First-principles data

Q: What does HSE06-D3(BJ)//r2SCAN+rVV10 with a CCSD(T) cluster correction give for the reaction SiH3Cl(g) → SiH2Cl* + H* (dissociative adsorption) at two bonded surface atoms (bare Si and bare Si) on otherwise H-covered Si(110) (1.25 nm² cell) (remark: not checked against measurements)?
A: The adsorption energy before reaction (negative if bound) is -0.39 eV and the ΔE_rxn from the separated reactants to the product is -2.43 eV.